r²SCAN+rVV10 gives 1T-S2V a ρ_calc of 3.62 g/cc, an energy above the lowest-energy combination of other phases of 27 meV/atom, a cohesive energy of 4.73 eV per atom and a density of states at the Fermi energy of 0.15 per eV per atom. r²SCAN gives HfN4Y3 (C2/m) a ρ_calc of 7.60 g/cc, an energy above the lowest-energy combination of other phases of 2 meV/atom, a cohesive energy of 6.71 eV per atom and a density of states at the Fermi energy of 0.15 per eV per atom. r²SCAN+rVV10 gives Cu2Te3Ti (C2/m) a ρ_calc of 6.67 g/cc, an energy above the lowest-energy combination of other phases of -30 meV/atom, a cohesive energy of 3.93 eV per atom and a density of states at the Fermi energy of 0.05 per eV per atom. r²SCANh gives O2Sr (Immm) a ρ_calc of 4.38 g/cc and an energy above the lowest-energy combination of other phases of 20 meV/atom. Experiment gives O2Sr (I4/mmm) a density of 4.78 g/cm³.